Calculated properties

RPBE on r²SCAN geometries predicts that Ti-site Zn in amorphous Ti47N33O20 (sample mean, one value per site) (remark: not checked against measurements; a learned potential made the glass) has a substitution energy with bulk Zn and bulk Ti as reference states of 3.31 eV.